gaseous TiOBr2, name: dibromooxotitanium | binary-encounter-Bethe (BEB) theory on G0W0 levels//ωB97X-D3(BJ) (remark: not checked against measurements) | total electron-impact ionization cross section at 12 eV 0.337 Å² | total electron-impact ionization cross section at 15 eV 2.47 Å² | total electron-impact ionization cross section at 20 eV 5.78 Å² | total electron-impact ionization cross section at 30 eV 9.76 Å² | total electron-impact ionization cross section at 50 eV 12.6 Å² | total electron-impact ionization cross section at 70 eV 13.1 Å²
a single Ti adatom on bare MgO(100) | transition-state theory on HSE06//r2SCAN+rVV10 with r2SCAN+rVV10's prefactor (remark: the same calculation in r2SCAN+rVV10 missed its lab check on barriers) | rate per path of hopping in the easiest direction (25 °C) 7.5 s⁻¹ | rate per path of hopping in the easiest direction (100 °C) 1200 s⁻¹ | rate per path of hopping in the easiest direction (250 °C) 370000 s⁻¹ | rate per path of hopping in the easiest direction (400 °C) 9e+06 s⁻¹
F⁻ attack on a GeH2(SiH3)-SiH3 cluster representing SiGe with Ge–Si bond rupture in aqueous medium, explicit solvation by 2 extra waters, 1 molar etchant, direct channel, not via an adduct | PBE0-D3(BJ)/SMD//B3LYP-D4 (remark: this method missed its lab check; ωB97M-V's barriers for Ge and SiGe are far above those from measured etch rates) | Gibbs energy barrier at 25 °C (largest rise from the reactants or any minimum reached first) 159.6 kJ/mol | log10 of the Eyring rate per bond in s⁻¹ (25 °C, 1 mol/L of etchant) -15.2
perovskite SrZrO3 with 1 Cd for Sr in 8 formula units, stress-free, space group Pm | HSE06 on r2SCAN+rVV10 geometries (remark: not checked against measurements) | computed band gap 5.29 eV
amorphous In-Ga-Zn oxide (In:Ga:Zn = 5:1:3), In atom (bonded to 5 O; 2.58 Å from the defect) at interstitial H (charge +1; as a hydroxyl; nearest metals In at 2.6 Å, In at 2.6 Å, In at 2.7 Å, In at 2.7 Å and In at 2.8 Å) | DFT-r2SCAN (remark: not checked against measurements; a learned potential made the glass; without the cell's charged background, about 0.2 eV higher per unit of positive charge; with the core hole its sign may differ) | initial-state In 1s binding-energy shift (relative to its element's mean in the defect-free film) 0.47 eV | initial-state In 1s binding-energy shift (relative to the same atom without the defect) 0.09 eV
unsupported (111) nanosheet comprising 6 cationic layers of m-Hf0.5Zr0.5O2 (P21/c), Hf and Zr in alternate planes, bare, doped with 1 Si for Hf per 49 Å² cell, dopants in the outermost cation layer | LDA on r2SCAN+rVV10 geometries (remark: not checked against measurements; includes a lasting rearrangement of the host) | solution energy (taking up α-cristobalite and giving off monoclinic HfO2) 0.099 eV per Si | change on doping in the vacuum-level step (face near the dopants minus far face) 0.30 eV
diamond (carbon), (C(i) + As(C)) complex, charge +2, spin 1/2, about Cs symmetry, nucleus: C with 4 C at 1.35 to 1.55 Å, 2.3 Å from the atom with the most spin | r2SCAN on HSE06 geometries (remark: in a test radical the isotropic part was over 25% off the all-electron value) | isotropic ¹³C hyperfine coupling a 37.6 MHz | axial ¹³C hyperfine coupling b (A∥ = a + 2b) 3.63 MHz
Ni(CH3)Cl* + H* → NiCl* + CH4* step on the (111) surface of Ni | harmonic transition-state theory on rev-vdW-DF2 (remark: this method missed its lab check on barriers; the saddle is only one stage's, and another may be higher; DFT didn't follow the whole path) | log10 of the forward rate constant in s⁻¹ (200 °C, per site at unit coverages) 7.2 | log10 of the forward rate constant in s⁻¹ (300 °C, per site at unit coverages) 8.4 | log10 of the forward rate constant in s⁻¹ (400 °C, per site at unit coverages) 9.2 | log10 of the backward rate constant in s⁻¹ (300 °C, per site at unit coverages) 8.9
the reaction CH3CH2I* → CH3CHI* + H* on Pt(111) | optB88-vdW//rev-vdW-DF2 (remark: not checked against measurements) | reaction energy (each species adsorbed separately) -0.16 eV
amorphous indium gallium oxide with an atomic In:Ga ratio of 2:1, O atom (bonded to 3 In; to 3 In and 1 Ga without the defect; 3.33 Å from the defect) at an O vacancy holding one H (charge -1; as H on metal; the missing O was bonded to 2 In and 1 Ga; nearest metals In at 1.9 Å, In at 2.0 Å, Ga at 2.8 Å, In at 3.4 Å and In at 3.4 Å) | DFT-r2SCAN (remark: not checked against measurements; a learned potential made the glass; it may ionize in a larger cell; metals trap two of the electrons, and in HSE06 such forms are almost never as stable as charge +1; includes a lasting rearrangement of the glass; without the cell's charged background, about 0.2 eV higher per unit of positive charge; with the core hole its sign may differ) | initial-state O 1s binding-energy shift (relative to its element's mean in the defect-free film) -0.45 eV | initial-state O 1s binding-energy shift (relative to the same atom without the defect) -0.95 eV
the gas-phase dissociative electron attachment e⁻ + ScH(OiPr)2 → ScH(OiPr)⁻ + OiPr | PBE0-D3(BJ)//ωB97X-D3(BJ) (remark: not checked against measurements) | thermochemical threshold energy at 0 K 4.28 eV
Cu(P(CH3)3)(acac) adsorbed on Al-terminated θ-CuAl2(001) precovered with 1.6 acac per nm², 1.83 nm² cell, acac: acetylacetonate | rev-vdW-DF2 (remark: this method missed its lab check on clean surfaces; the surface itself rearranges; an adsorbed state may be short-lived; it may split as it lands) | adsorption energy (negative if bound) -3.71 eV